H2_ads → 2 H_ads on Mo(110) (CH2CHCHCH2 precoverage = 1.8 nm⁻²), surface cell area 1.12 nm²; harmonic transition-state theory on RPBE//rev-vdW-DF2 (remark: the layer has a lower arrangement that the search missed); log10 of the forward rate constant in s⁻¹ at 200 °C: 12.3; log10 of the forward rate constant in s⁻¹ at 300 °C: 12.5; log10 of the forward rate constant in s⁻¹ at 400 °C: 12.6; log10 of the reverse reaction rate per site in s⁻¹ at unit coverages and 300 °C: 4.1; log10(s_r) at 300 °C, with s_r the reactive sticking coefficient without blocking by the layer: -0.5